| formula | space group | theory | remark | net moment [μB per atom] |
|---|---|---|---|---|
| ordered Na₀.₄Li₀.₆FeO₂ | Pm | r2SCAN+U | the magnetic order is undecided | 1.12 |
| KRh(CN)₂ | Amm2 | r²SCAN | - | 0.00 |
| Ag₃AsCl₆ | C2/m | r²SCAN | - | 0.00 |
| Cs₂Tl₇I₉ | C2/m | GGA-PBE | - | 0.00 |
| ThCr2Si2-type LaCo₂Si₂ | I4/mmm | GGA-PBE | - | 0.00 |
| NaAgSe | F4̄3m | r²SCAN | - | 0.00 |
| ThIF3 | P-6m2 | r²SCAN | - | 0.00 |
| Heusler ScAu₂Al | - | GGA-PBE | - | 0.00 |